{"formula": "Pd₅Ir₃", "sg": "No. 123", "xc": "WC", "DOS within ~0.2 eV of EF [states/eV per atom]": 1.615}
{"formula": "TiZrHf₂N₄", "sg": "No. 12", "xc": "LDA", "DOS within ~0.2 eV of EF [states/eV per atom]": 0.366}
{"formula": "Zn₃Ir₄Si", "sg": "No. 139", "xc": "r2SCAN+SOC", "DOS within ~0.2 eV of EF [states/eV per atom]": 0.245}
{"formula": "Ag₃Au₂Y₃", "sg": "No. 189", "xc": "PBEsol", "DOS within ~0.2 eV of EF [states/eV per atom]": 0.610}